Task: estimate the HSE result for boron on the aluminum site neighboring boron on the aluminum site in AlN (aluminum nitride) (charge -1, spin 1/2, about C1 symmetry, nucleus: Al with 4 N at 1.89 to 1.94 Å, 2.47 Å from the atom with the most spin) (remark: this charge is never the stable one; the isotropic part lacks core polarization).
Answer: isotropic component of the aluminum-27 hyperfine interaction -10.4 MHz and ²⁷Al anisotropic hyperfine constant b (A∥ = a + 2b) 6.38 MHz